First-principles data

Compound  Space group  Case  Functional  Remark  Formation energy from the elements [eV atom⁻¹]
Ag$_{2}$GaAlS$_{4}$  #39  -  DFT (PBEsol)  doubtful: it includes the strain energy of another functional's geometry  -0.57
Ba$_{10}$InAl$_{10}$Sb  #25  -  DFT (PBEsol)  -  -0.39
ordered Sn$_{0.5}$Si$_{0.5}$O$_{2}$  #216  -  DFT (PBEsol)  doubtful: it includes the strain energy of another functional's geometry  -1.98
Ta$_{3}$Hf$_{4}$TiSi$_{8}$  #25  -  r²SCAN+D3(BJ)  -  -0.40
GeSb2Te4  -  sheet  SevenNet-0 (machine-learned potential)  doubtful: it includes the strain energy of another functional's geometry  -0.14
ordered RuGe$_{0.25}$Si$_{0.75}$  #146  -  PET-MAD-S 1.6 (machine-learned potential)  -  -0.55
BaYMn$_{2}$O$_{5}$  #123  -  r2SCAN meta-GGA  not the ground state; doubtful: it includes the strain energy of another functional's geometry  -2.82
WSTe  P-3m1  -  PBE+D3(BJ)  -  -0.44